When LaTeCl (No. 129) is calculated with r2SCAN+rVV10, the formation enthalpy is -2.36 eV atom⁻¹.
We ran r2SCAN+rVV10 on BaTl4SnPo4 (No. 166) and found that its formation enthalpy is -0.51 eV atom⁻¹.
We ran DFT-r2SCAN on BaMnCoSi2 (No. 129) and found that its formation enthalpy is -0.36 eV atom⁻¹.
We ran DFT-r2SCAN on Rb2MgHgF6 (No. 123) and found that its formation enthalpy is -2.84 eV atom⁻¹.
We ran DFT-PBEsol on TlAuSe (No. 51) and found that its formation enthalpy is -0.11 eV atom⁻¹.
When CaFeO2 (No. 115) is calculated with r2SCAN+U+rVV10, the formation enthalpy is -2.36 eV atom⁻¹.
When CaV5O11 (P-1) is calculated with DFT-r2SCAN, the formation enthalpy is -2.69 eV atom⁻¹.
We ran DFT-r2SCAN on HfPd2 (No. 139) and found that its formation enthalpy is -0.82 eV atom⁻¹.
We ran DFT-r2SCAN on Ti6Al2CO (P4/mnc) and found that its formation enthalpy is -1.00 eV atom⁻¹.
We ran r2SCAN+rVV10 on Li2Al2SeSCl4 (P1) and found that its formation enthalpy is -1.69 eV atom⁻¹.
When CsMn2AsPo (P4/mmm) is calculated with r2SCAN+rVV10, the formation enthalpy is -0.67 eV atom⁻¹.
We ran DFT-r2SCAN on Pd3Cu4Be8 (No. 139) and found that its formation enthalpy is -0.27 eV atom⁻¹.
When Ta2MoReSe2 (No. 99) is calculated with DFT-PBE, the formation enthalpy is -0.27 eV atom⁻¹.
When ErNi4As2 (No. 136) is calculated with DFT-r2SCAN, the formation enthalpy is -0.66 eV atom⁻¹.
When Ca2YN2 (No. 164) is calculated with DFT-r2SCAN, the formation enthalpy is -1.18 eV atom⁻¹.
When Li5NBr2 (No. 123) is calculated with DFT-PBE, the formation enthalpy is -0.87 eV atom⁻¹.